First-principles data

compound  system  method  remark  result
amorphous In-Zn oxide (In:Zn = 1:1)  Zn atom (neighbours O at 1.96, 1.97, 2.03, 2.09 and 2.35 Å; nearest metal Zn at 2.95 Å; 2.41 Å from the defect) at interstitial H (charge +1; as a hydroxyl; nearest metals Zn at 2.2 Å, Zn at 2.4 Å, Zn at 2.5 Å, In at 2.6 Å and In at 2.7 Å)  HSE06 ΔSCF on r2SCAN geometries  not checked against measurements; a learned potential made the glass; includes a lasting rearrangement of the glass; without the cell's charged background, about 0.2 eV higher per unit of positive charge  core-level Zn 2p binding-energy shift (relative to its element's mean in the defect-free film) -0.22 eV
non-crystalline SiO2 carrying 4.1 OH per nm² of surface  surface Si atom (bonded to H and 3 O; 1.2 Å below the adsorbate-free surface's top heavy atom) beside reacted AlHMe2 (split into C2H6Al (on O) and H (on Si)), coverage 0.69 per nm²  HSE06 ΔSCF on r2SCAN+rVV10 geometries  its lab check passed, but had no case like this; one small patch, and a learned potential made the glass; the surface is metastable, as it has a lower form; other products may be lower  core-level Si 2p3/2 binding energy (from the vacuum level of the adsorbate-free surface, calibrated to one measured line) 108.52 eV; core-level Si 2p3/2 binding-energy shift (relative to the substrate's own line) -0.39 eV